{"compound": "OH-terminated m-HfO2(-111) (terminal OH: 2.3 nm⁻², bridging OH: 2.3 nm⁻²)", "system": "surface Hf atom (bonded to 6 O, and to N of the adsorbate; 1.5 Å below the adsorbate-free surface's top heavy atom; one of 2 alike) beside the adsorbed product of the step O-H* + W(NtBu)2(NMe2)2 → O-W(NtBu)2(NMe2)* + HNMe2, coverage 0.76 per nm²", "method": "HSE06 ΔSCF on r2SCAN+rVV10 geometries", "remark": "its lab check passed, but had no case like this; its calibration, in a metal, may not carry over; the product may have lower forms; less sure for a transition metal in a compound", "binding energy Eb of the hafnium 4f7/2 level with respect to the vacuum level of the surface without adsorbates (calibrated to one measured line) [eV]": 21.33}